{"compound": "NaLi5S6", "space_group": "R32", "method": "SevenNet-0 (machine-learned potential)", "formation energy [eV/atom]": -0.90}
{"compound": "NbSi4C5", "space_group": "R3m", "method": "MACE-MPA-0 (machine-learned potential)", "lowest optical phonon at the zone centre (negative if imaginary) [cm⁻¹]": 87.88}
{"compound": "TaNbSi3C5", "space_group": "P3m1", "system": "uniaxially strained by +2% along [1-100]", "method": "BEEF-vdW", "density of states within about 0.2 eV of the Fermi level [states/eV per atom]": 0.343, "energy relative to the unstrained cell [meV/atom]": 4.983, "uniaxial stress, positive in tension [GPa]": 6.748}
{"compound": "W2Mo2Se3Te5", "space_group": "Cm", "system": "at 4 GPa", "method": "mTASK", "remark": "doubtful", "electron effective mass [m_e]": 0.47}
{"compound": "Ba4AsO6", "space_group": "R-3c", "method": "PBEsol", "lowest optical phonon at the zone centre (negative if imaginary) [cm⁻¹]": -436.8}
{"compound": "FeCoPt5", "space_group": "R3m", "system": "+0.5% uniaxial strain along [0001]", "method": "PBEsol+DMFT", "largest lasting moment of a d shell in the paramagnet [μB]": 2.694, "largest instantaneous moment of a d shell [μB]": 2.898}
{"compound": "Cu4NiSn", "space_group": "C2", "method": "r2SCAN", "volume [Å³/atom]": 12.8}
{"compound": "Al4GaNP4", "space_group": "Imm2", "method": "GFN1-xTB (tight binding)", "volume [Å³/atom]": 19.7}
{"compound": "Y2Ag", "space_group": "P-62m", "system": "at 2 GPa", "method": "r2SCAN", "density of states within about 0.2 eV of the Fermi level [states/eV per atom]": 0.635}
{"compound": "NbB2 (niobium diboride)", "space_group": "R-3m", "observed": "NbB2 (hexagonal, P6/mmm): density = 6.97 g/cm³", "method": "r2SCAN", "density [g/cm³]": 6.423, "mean distance to the nearest neighbour [Å]": 1.962, "lattice constant a [Å]": 3.056, "lattice constant c [Å]": 21.96, "mean distance from the Nb site to its 10 nearest neighbours [Å]": 2.422}
{"compound": "CuCo2IO6", "space_group": "R3", "method": "PBEsol", "formation energy [eV/atom]": -0.60}
{"compound": "inverse Heusler Ti2FeGa", "space_group": "F-43m", "method": "TM", "volume [Å³/atom]": 13.7}
{"compound": "Be2BO3H", "space_group": "R-3c", "system": "ε_biax = -3% in the (0001) plane", "method": "PBEsol", "hole mass (harmonic mean over directions) [m_e]": 1.419, "energy relative to the unstrained cell [meV/atom]": 23.68, "mean in-plane stress, positive in tension [GPa]": -13.33}
{"compound": "Rh2AgGe", "space_group": "Pm-3m", "method": "PBEsol", "volume [Å³/atom]": 14.4}
{"compound": "Ca2Au4GaGe3", "space_group": "P-4m2", "system": "pressurized to 2 GPa", "method": "r2SCAN", "computed band gap [eV]": 0.00}
{"compound": "Sr3Ru2S7", "space_group": "I4/mmm", "method": "MACE-MPA-0 (machine-learned potential)", "formation energy [eV/atom]": -1.01}